[PW6B95-D3(BJ)//ωB97X-D3(BJ)] the gas-phase reaction MoOF4 + Si(CH3)(OSiH3)3 → Mo(OSi(OSiH3)3)(CH3)F4, second reactant: a molecular model of a methyl; surface modeled: a low-k organosilicate (remark: not checked against measurements): reaction enthalpy ΔHr (298 K) = 6.9 kJ mol⁻¹
[r²SCAN-D4/SMD//B3LYP-D4] Ge–O bond cleavage in Ge(OH)₃-OSiH₃ (a cluster model of SiGe oxide) by aqueous H₂PO₄⁻, 3 further explicit waters, etchant at 1 mol/L, associative path (remark: this method missed its lab check; the change with temperature is unreliable): per-bond log10 TST rate (rate in s⁻¹) for 1 M etchant at T = 80 °C = 8.2, per-bond log10 TST rate (rate in s⁻¹) for 1 M etchant at T = 160 °C = 7.1
[rev-vdW-DF2] OH_ads → H_ads + O_ads on IrAl(110), Al/Ir-terminated (remark: not checked against measurements): reaction energy at infinite separation of the adsorbed species = -0.40 eV
[RPBE] Al₃Lu [Pm3̄m], Clᵢ center (remark: not checked against measurements; a host atom left its site as it relaxed; may not be converged with the cell's size): formation energy relative to the most stable Cl site in the extreme Al-rich limit, where a native defect has zero formation energy = 1.13 eV, formation energy relative to the most stable Cl site in the extreme Lu-rich limit, where a native defect has zero formation energy = 1.47 eV, formation energy relative to the most stable Cl site, at the midpoint of the chemical potential range = 1.06 eV
[ωB97M-V//PBE0-D3(BJ)] gas-phase reaction MnCp(CO)3 → MnCp(CO)2 + CO (remark: this method missed its lab check; unsure, as CCSD(T) disagrees; a ground state's spin is unsure): bond dissociation enthalpy at 298 K = 178.3 kJ mol⁻¹, G(products) − G(reactants) at 298 K and 1 bar = 128 kJ mol⁻¹, G(products) − G(reactants) at 500 K and 1 bar = 93 kJ mol⁻¹, G(products) − G(reactants) at 700 K and 1 bar = 59 kJ mol⁻¹
[PBEsol] Mg and Hf co-doped wurtzite GaN (12.5% and 12.5% of cation sites, respectively), stress-free, one quasi-random Ga36Mg6Hf6N48 cell (remark: not checked against measurements): ε11^S (static, ⊥ c) = 10.64, static dielectric tensor component ε33 at fixed strain = 13.02
[r²SCAN+rVV10] one Au atom on free-standing monolayer 1H-WS2 with one W vacancy, at the transition state for passing through: perpendicular distance from the mid-plane of the sheet = 0.00 Å, Bader partial charge of gold = 0.31 e, site-projected moment of Au (Hirshfeld scheme) = 0.13 μ_B, total spin moment M_tot = 1 μ_B, shortest gold–sulfur distance = 2.34 Å, shortest gold–tungsten distance = 2.82 Å
[r²SCAN on r²SCAN+rVV10 geometries] TMS-functionalized α-cristobalite SiO₂(101) with 2.4 O-TMS and 2.4 OH per nm², intact adsorbed acetylacetone (enol), coverage 0.61 per nm² (remark: one of several forms of this termination; at best metastable, as a reacted form is lower): adsorbate-induced vacuum level shift relative to the adsorbate-free surface = -0.55 eV